Computed values

optB88-vdW//rev-vdW-DF2 predicts that the reaction Ru(CH2CHCHCH2)(PhEt)(g) + 11/2 O2(g) → Ru(s) + PhEt(g) + 4 CO2(g) + 3 H2O(g) (PhEt: ethylbenzene) (remark: this method missed its lab check, putting depositions too far uphill) has a ΔE$_{el}$ for the reaction of -24.36 eV, a reaction Gibbs energy at 200 °C with all gaseous species at partial pressures of 1 bar of -25.22 eV, a reaction Gibbs energy at 300 °C with all gaseous species at partial pressures of 1 bar of -25.43 eV and a reaction Gibbs energy at 400 °C with all gaseous species at partial pressures of 1 bar of -25.64 eV.
rev-vdW-DF2 predicts that the reaction MoH2Cp2(g) + 2 NH3(g) → Mo(s) + 4 C2H4(g) + 2 HCN(g) (remark: this method missed its lab check, putting depositions too far uphill) has a ΔE$_{el}$ for the reaction of 4.05 eV, a reaction Gibbs energy at 200 °C with all gaseous species at partial pressures of 1 bar of 1.24 eV, a reaction Gibbs energy at 300 °C with all gaseous species at partial pressures of 1 bar of 0.69 eV and a reaction Gibbs energy at 400 °C with all gaseous species at partial pressures of 1 bar of 0.16 eV.